Computed values

tetragonal Ag₂ZnPbTe₄ (I-42m) by DFT (PBEsol) -> elastic stiffness coefficient c33 53.29 GPa, elastic stiffness coefficient c44 17.86 GPa, ν_VRH 0.379, vL (polycrystal) 3.057 km/s, S-wave velocity of the polycrystalline material 1.350 km/s, ΘD (elastic) 142.9 K
tetragonal Rb₂PdF₅ (P4/mmm), under an applied pressure of 5 GPa by DFT (r2SCAN) (remark: without LO-TO splitting) -> maximum zone-center phonon frequency (no LO-TO splitting) 570 cm⁻¹